With LMBJ, we obtain for KLaSe<sub>2</sub> in P-3m1, trigonal a computed E<sub>gap</sub> of 2.9 eV.
Calculations on TaNi in P4/mmm, tetragonal (with the lattice vectors of TaPd) with HSE06 hybrid DFT yield a computed E<sub>gap</sub> of 0.0 eV.